Q: What does r2SCAN give for SnSc2Te4 (R-3m, No. 166)?
A: The bulk modulus B is 23 GPa.